Simulation summary

[r²SCAN] tetragonal intermetallic Ni2Pd4Ag (I4/mmm, tetragonal), (105)-oriented surface: work function = 4.67 eV
[r²SCAN] hexagonal Ta4MnC3 (tantalum manganese carbide) (P63/mmc, hexagonal), (10-10)-oriented surface: work function = 3.83 eV
[r²SCAN] tetragonal intermetallic Ti4Co2Pd3Sn4 (P42/nmc, tetragonal), (100)-oriented surface: work function = 4.33 eV
[r2SCAN+rVV10] tetragonal intermetallic Cr4Pd (I4/mmm, tetragonal), (101)-oriented surface: work function = 3.88 eV
[r²SCAN] orthorhombic intermetallic VMo (Imma, orthorhombic), (112)-oriented surface: work function = 4.67 eV
[r²SCAN] hexagonal intermetallic VCo3Pd2 (P-62m, hexagonal), (10-13)-oriented surface: work function = 4.31 eV
[PBEsol] Ta2CoB2 (P4/mbm), (201) surface: work function = 4.60 eV
[r²SCAN] Co7H (R-3m), (0001) surface: work function = 5.01 eV